Calculated properties

NbSc2C2Se (P-3m1, trigonal) (spin-orbit: if heavy) was studied in linear response in r2SCAN, where its electron-phonon coupling λ equals 0.47.
Within linear response in r2SCAN, scandium dodecaboride (I-42m, tetragonal) (spin-orbit: if heavy) is found to have an electron-phonon coupling λ of 0.51.
Within linear response in r2SCAN, Mg3B4O (P3m1, trigonal) is found to have an electron-phonon coupling λ of 0.79.
Nb6C5H (C2/m, monoclinic) was studied in linear response in r2SCAN, where its electron-phonon coupling λ equals 0.74.
Within linear response in r2SCAN, TcMo2Si (P42/mmc, tetragonal) (spin-orbit: if heavy) is found to have an electron-phonon coupling λ of 0.59.
Within linear response in r2SCAN, Ga2Ba3Ge4 (P31m, trigonal) is found to have an electron-phonon coupling λ of 1.03.
niobium carbide (P63/mmc, hexagonal) was studied in linear response in r2SCAN, where its electron-phonon coupling λ equals 0.79. Measurements on NbC (Fm-3m) find an electron–phonon coupling constant of 0.72.
C14 Laves phase Tc2Sc was studied in linear response in r2SCAN, where its electron-phonon coupling λ equals 1.70.
Within linear response in PBEsol, CaCu2Si2 (I4/mmm) is found to have an electron-phonon coupling λ of 0.26.
Within linear response in r2SCAN, Al12CuTb4 (Im-3m, cubic) is found to have an electron-phonon coupling λ of 0.26.
Within linear response in r2SCAN, Mo2Ti (P-3m1, trigonal) (spin-orbit: if heavy) is found to have an electron-phonon coupling λ of 0.51.
Sc8CO7 (Fm-3m) (spin-orbit: if heavy) was studied in linear response in r2SCAN, where its electron-phonon coupling λ equals 0.60.
Within linear response in r2SCAN, Al3Zr5 (P-3m1, trigonal) (spin-orbit: if heavy) is found to have an electron-phonon coupling λ of 0.54.
Within linear response in r2SCAN, NbZrCN (P4/mmm, tetragonal) (spin-orbit: if heavy) is found to have an electron-phonon coupling λ of 1.01.
Zr4N3H (Pm-3m, cubic) was studied in linear response in r2SCAN, where its electron-phonon coupling λ equals 0.80.
Zr11N12 (P-3m1, trigonal) (spin-orbit: if heavy) was studied in linear response in r2SCAN, where its electron-phonon coupling λ equals 0.71.
Within linear response in r2SCAN, antiperovskite InNi3N (spin-orbit: if heavy) is found to have an electron-phonon coupling λ of 0.25.
Al3Be4Y4Si (P-6m2, hexagonal) (spin-orbit: if heavy) was studied in linear response in r2SCAN, where its electron-phonon coupling λ equals 0.79.
T1-pentamolybdenum trisilicide (spin-orbit: if heavy) was studied in linear response in r2SCAN, where its electron-phonon coupling λ equals 0.48.
ThNd3 (Pm-3m, cubic) was studied in linear response in r2SCAN, where its electron-phonon coupling λ equals 1.20.
Nb4C3N (Pm-3m) was studied in linear response in PBEsol, where its electron-phonon coupling λ equals 1.27.
Pb2PtZr6 (P-62m, hexagonal) was studied in linear response in r2SCAN, where its electron-phonon coupling λ equals 0.54.
Within linear response in r2SCAN, Pd3S (Cmcm, orthorhombic) is found to have an electron-phonon coupling λ of 0.20.
Within linear response in r2SCAN, Bi2Pb3Pd (P4/nmm, tetragonal) is found to have an electron-phonon coupling λ of 1.71.
Within linear response in r2SCAN, CuBe (P213) (spin-orbit: if heavy) is found to have an electron-phonon coupling λ of 0.72.
Within linear response in r2SCAN, Zr6TaN7 (R-3) is found to have an electron-phonon coupling λ of 1.16.
NiNb4Zr4 (C2/m, monoclinic) was studied in linear response in r2SCAN, where its electron-phonon coupling λ equals 1.29.
Within linear response in r2SCAN, Sc4ZrP5 (P63/mmc) (spin-orbit: if heavy) is found to have an electron-phonon coupling λ of 0.77.
ordered Ba0.5Ca0.5Ag2 (P6/mmm, hexagonal) (spin-orbit: if heavy) was studied in linear response in r2SCAN, where its electron-phonon coupling λ equals 0.22.
L12 ZrAl3 (Pm-3m) (spin-orbit: if heavy) was studied in linear response in r2SCAN, where its electron-phonon coupling λ equals 0.40.
Nb2CaCN2 (R-3m, rhombohedral) was studied in linear response in r2SCAN, where its electron-phonon coupling λ equals 0.31.
Within linear response in r2SCAN, ScAsS (P3m1, trigonal) (spin-orbit: if heavy) is found to have an electron-phonon coupling λ of 0.36.